DFT results

crystal	symmetry	system	functional	remark	result	observed
AuPtSc	I4mm	neutral vacancy on the Au sublattice (V<sub>Au</sub>), 27-atom host supercell	DFT-r2SCAN	-	density of states within about 0.4 eV of the Fermi level 0.461 states/eV per atom	-
CuMgP	F-43m	neutral Cu on the Mg site (Cu<sub>Mg</sub>), 24 atoms per supercell, pure elements as reference	DFT-r2SCAN	-	formation energy 1.36 eV	-
TlSe-type InGaSe2	I4/mcm	-	PET-OMAD-S (machine-learned potential)	-	formation energy -0.49 eV per atom	-
Ba<sub>2</sub>Ca<sub>7</sub>Se<sub>3</sub>Te<sub>6</sub>	Cm	-	evGW0@PBEsol	-	computed band gap 2.78 eV	-
AlCNbZr	P-3m1	Ge substitutional on Al (Ge<sub>Al</sub>), substituted fraction x = 1/8	DFT-r2SCAN	-	density of states within about 0.4 eV of the Fermi level 0.361 states/eV per atom	-
Ta	Im-3m	-	rev-vdW-DF2	-	density of states within about 0.4 eV of the Fermi level 1.370 states/eV per atom	-
RbKMn2F6	I-42m	-	PBEsol+U	not the ground state	net magnetic moment 1.00 μB per atom	-
CuMg<sub>2</sub>O<sub>6</sub>Te	P1	neutral vacancy on the O sublattice (V<sub>O</sub>) (site 6 of 6), 30 atoms per supercell, pure elements as reference	DFT-HSE06	doubtful: it includes the strain energy of another functional's geometry	formation energy 3.36 eV	-
Fr3IrF6	Fm-3m	neutral Ir interstitial, 30-atom cell	DFT-r2SCAN	doubtful: differences from other cells or methods may come from unequal k-meshes, smearings or other settings	largest spin moment on one atom 0.703 μB	-
MgScRhZn	F-43m	(110) surface, 6.8 Å film	BEEF-vdW	-	density of states within about 0.2 eV of the Fermi level 0.772 states/eV per atom	-
Hf<sub>2</sub>S<sub>4</sub>Se<sub>2</sub>Zr	-	Nb substitutional on Zr (Nb<sub>Zr</sub>) in a sheet, substituted fraction x = 1/4	DFT-PBEsol	doubtful	net spin moment of the cell 0.499 μB; largest spin moment on one atom 0.143 μB	-
SrFeRhAs2	I-4m2	Sn substituting for As, 25% Sn	r2SCAN+rVV10+SOC	-	density of states within about 0.4 eV of the Fermi level 0.489 states/eV per atom	-
Al<sub>4</sub>Ir<sub>3</sub>NiY<sub>2</sub>	P-4m2	neutral native Ni interstitial (Ni<sub>i</sub>), 30 atoms per supercell, pure elements as reference	PET-OMat-S (machine-learned potential)	-	formation energy 0.76 eV	-
AgCRuSc<sub>2</sub>	P4/mmm	-	DFT-r2SCAN	-	lattice constant a 4.580 Å; lattice constant c 3.867 Å	-
PtTiZr<sub>4</sub>	Amm2	-	DFT-r2SCAN	-	density of states within about 0.4 eV of the Fermi level 1.107 states/eV per atom; energy of mixing from Ti5Pt and Zr5Pt in the Cmmm structure 20.55 meV/atom	-
PdRu<sub>3</sub>Sc<sub>4</sub>	P4/mmm	neutral vacancy on the Ru sublattice (V<sub>Ru</sub>) (site 1 of 3), 32 atoms per supercell, pure elements as reference	r2SCAN-L	doubtful: it includes the strain energy of another functional's geometry	formation energy 1.82 eV	-
Ge<sub>2</sub>Hf<sub>3</sub>SiTi<sub>3</sub>(10-10) surface	P-62m	slab thickness = 18.1 Å	r2SCAN+SOC	-	surface energy 2.35 J/m²	-
S<sub>3</sub>ScZr	P-6c2	-	mBEEF	-	density of states within about 0.4 eV of the Fermi level 0.251 states/eV per atom	-
wolframite-type indium vanadate	P2/c	Nb substitutional on vanadium (Nb<sub>V</sub>), substituted fraction x = 1/4	r2SCANh	-	computed widest gap near the Fermi level 3.063 eV; computed gap between filled and empty levels 3.063 eV	-
CuNi<sub>5</sub>(110) surface	P4/mmm	slab thickness = 5.2 Å	DFT-HSE06	doubtful: the cells may be in different spin or electronic states, so their differences needn't come from the stated change	density of states within about 0.2 eV of the Fermi level 0.164 states/eV per atom; spin polarisation near the Fermi level 22.56 %; largest spin moment on one atom 1.019 μB	-
tau-Al<sub>3</sub>B<sub>6</sub>Co<sub>20</sub>	-	-	DFT-r2SCAN	-	formation energy -0.22 eV per atom	-
AlCu<sub>6</sub>Ni	P4/mmm	Ag substitutional on Cu (Ag<sub>Cu</sub>) (next to 2 Al, 8 Cu and 2 Ni), substituted fraction x = 1/24	SG4	doubtful: it includes the strain energy of another functional's geometry	substitution energy 0.52 eV	-
NbSc<sub>2</sub>Zn	P4/mmm	-	SevenNet-l3i5 (machine-learned potential)	-	elastic constant C44 31.13 GPa; Poisson's ratio (Hill average) 0.396; longitudinal speed of sound in a polycrystal 4.460 km/s; transverse speed of sound in a polycrystal 1.851 km/s; elastic Debye temperature 229.9 K	-
tetragonal zircon bismuth vanadate	-	-	DFT-PBEsol	-	lattice constant a 7.304 Å; lattice constant c 6.405 Å	a = 7.303, c = 6.458 Å (dreyerite, zircon type)
Cd<sub>4</sub>SeTe<sub>4</sub>Zn	I-4m2	-	DFT-PBEsol	-	formation energy -0.41 eV per atom	-
Cs2IrClBr5	I4mm	(100) surface, 14.7 Å film	DFT-r2SCAN	-	mean distance to the nearest neighbour 2.723 Å; distance between the film's outermost nuclei 14.66 Å; shortest distance between two atoms 2.349 Å	-
Ni<sub>3</sub>Ta(0001) surface	R-3m	slab thickness = 6.4 Å	PET-OMat-S (machine-learned potential)	-	surface energy 2.10 J/m²	-
YAu	Cmcm	-	DFT-r2SCAN	-	density of states within about 0.2 eV of the Fermi level 0.697 states/eV per atom; mean Fermi velocity 3.859 10⁵ m/s	-
Nb2Ni3	C2/m	-	HSE12	-	density of states within about 0.4 eV of the Fermi level 0.543 states/eV per atom	-
cesium hexafluoroaurate (CsAuF<sub>6</sub>)	R-3	(11-20) surface, slab thickness = 4.0 Å	DFT-PBEsol	-	electron affinity 6.14 eV	-
scandium(III) selenide (Sc<sub>2</sub>Se<sub>3</sub>)	Fddd	(010) surface, slab thickness = 8.0 Å	HISS	-	computed band gap 2.18 eV	bulk Sc2Se3 (Fddd): band gap 2.13 eV
BaIr<sub>4</sub>La<sub>8</sub>(110) surface	C2/m	slab thickness = 4.1 Å	DFT-PBEsol	-	density of states within about 0.2 eV of the Fermi level 0.904 states/eV per atom	-